Q: What does optB88-vdW//rev-vdW-DF2 give for the surface reaction BH3* + F* ⟶ BH2* + HF* on the Ir(211) slab (remark: the same calculation in rev-vdW-DF2 missed its lab check; an earlier saddle may be higher)?
A: The E_TS − E_IS, with the reactants adsorbed separately as the initial state is 0.64 eV.

Q: What does LAK on r²SCAN geometries give for an O atom (bonded to 1 In and 2 Zn; to 1 In and 3 Zn without the defect; 2.32 Å from the defect) at an O vacancy (charge +2; the missing O was bonded to 2 In, 1 Ga and 1 Zn; nearest metals Zn at 1.8 Å, Ga at 2.5 Å, In at 2.6 Å, In at 2.7 Å and Zn at 3.5 Å) in amorphous In-Ga-Zn-O (In:Ga:Zn = 4:2:3) (remark: such values missed their lab check; a learned potential made the glass; the structure isn't a minimum in HSE06)?
A: The ¹⁷O quadrupole coupling C_Q (eQV_zz/h) is 3.98 MHz.

Q: What does one-shot HSE06 on r²SCAN+rVV10 orbitals and geometries give for a cubic ZnO (100) slab model (rock salt, Fm-3m, 5 cation layers, no substrate) (bare) (remark: not checked against measurements; the k-mesh can miss a band edge)?
A: The depth of the bulk conduction band minimum below the mean vacuum level of the two faces is 3.52 eV.

Task: estimate the ωB97X-D3(BJ) result for gaseous RhH(C2H4)(acac)Cl (acac: acetylacetonate) (remark: a species has a lower, rearranged form).
Answer: μ 5.90 D